Simulation summary

At the DFT-PBEsol level, cubic cesium trichlorogermanate (Pm$\bar{3}$m) shows an elastic constant C44 of 12.12 GPa, a Poisson's ratio (Hill average) of 0.274, a longitudinal speed of sound in a polycrystal of 3.833 km/s, a transverse speed of sound in a polycrystal of 2.139 km/s and an elastic Debye temperature of 232.7 K.
At the DFT-PBEsol level, cubic platinum (Pt) (Fm$\bar{3}$m) shows an elastic constant C44 of 78.45 GPa, a Poisson's ratio (Hill average) of 0.393, a longitudinal speed of sound in a polycrystal of 4.156 km/s, a transverse speed of sound in a polycrystal of 1.742 km/s and an elastic Debye temperature of 237.6 K. In experiments on it, the C44 is 76.5 GPa (single crystal, 300 K), the Poisson's ratio is 0.377, the longitudinal speed of sound is 3.96 km/s (polycrystal, 293 K), the transverse speed of sound is 1730 m/s (293 K) and the Debye temperature is 225 K (fcc, 298 K).